Computed values

HF-modified α-Al₂O₃(0001) (10.2 molecules/nm² adsorbed on the bare surface), 1.37 nm² cell; rev-vdW-DF2//r²SCAN+rVV10 (remark: a rebuilt layer, which a real surface needn't reach); E_vac(modified) − E_vac(unmodified), each relative to the potential deep in the slab 1.24 eV
initially bare wurtzite ZnO(10-10), after adsorbing 1.5 HBr per nm², 1.34 nm² cell; RPBE//r²SCAN+rVV10; E_vac(modified) − E_vac(unmodified), each relative to the potential deep in the slab 0.21 eV
α-cristobalite SiO₂(101) with 4.9 single silanols per nm², after replacing 4.9 OH per nm² by Cl, 1.63 nm² cell; r²SCAN+rVV10; E_vac(modified) − E_vac(unmodified), each relative to the potential deep in the slab 0.62 eV
rutile SnO₂ with 1.6 substitutions per nm² (2 Cl for one O) on its originally clean (110) facet, 1.29 nm² cell; RPBE//r²SCAN+rVV10 (remark: sensitive to the slab's thickness); E_vac(modified) − E_vac(unmodified), each relative to the potential deep in the slab 0.33 eV